r2SCAN+rVV10 on rescaled PBEsol geometries gives brittle cleavage along a (0001) sheet of Cu solutes occupying Co lattice sites in cobalt metal (P63/mmc) (4.78 Cu per nm² or 1 per 4 primitive cells of the plane, neutral cell, cut between atomic planes 1.98 Å apart) (remark: not checked against measurements) an energy per unit cross-sectional area to cleave into two relaxed surfaces of 4.86 J/m2.
PBEsol on rescaled r2SCAN geometries gives cleavage through a sheet of Li on Cu sites in the (111) plane of Cu (Fm-3m) (4.52 Li per nm² or 1 per 4 primitive cells of the plane, neutral cell, cut between atomic planes 2.06 Å apart) (remark: not checked against measurements) an energy per unit cross-sectional area to cleave into two relaxed surfaces of 3.00 J/m2.